Simulation summary

MgAlB4 in P6/mmm | r2SCAN | shortest B–B bond length: 1.75 Å | shortest Al–B bond length: 2.35 Å | shortest Mg–B bond length: 2.50 Å
ZrNiPtZn in I-4m2, tetragonal | r2SCAN | shortest Ni–Zn bond length: 2.74 Å | shortest Zr–Ni bond length: 2.74 Å | shortest Zr–Pt bond length: 2.74 Å
Rb3Na2PuF9 in P-3m1 | r2SCAN | shortest Pu–F bond length: 2.16 Å | shortest Na–F bond length: 2.20 Å | shortest Rb–F bond length: 2.69 Å
ZrFeGa5 in P4/mmm, tetragonal | r2SCAN | shortest Fe–Ga bond length: 2.43 Å | shortest Zr–Ga bond length: 2.90 Å
MnSn(PO4)2 in P2_1/m, monoclinic | r2SCAN+U | shortest P–O bond length: 1.49 Å | shortest Sn–O bond length: 2.00 Å | shortest Mn–O bond length: 2.06 Å
RhPtZn in Pm, monoclinic | r2SCAN | shortest Pt–Zn bond length: 2.59 Å | shortest Rh–Zn bond length: 2.62 Å
C17H19N in P-1, triclinic | r2SCAN+rVV10 | shortest H–N bond length: 1.02 Å | shortest C–H bond length: 1.08 Å | shortest C–C bond length: 1.39 Å
Y4Pt5Zn in C2/m, monoclinic | r2SCAN | shortest Pt–Zn bond length: 2.63 Å | shortest Pt–Pt bond length: 2.82 Å | shortest Y–Pt bond length: 2.88 Å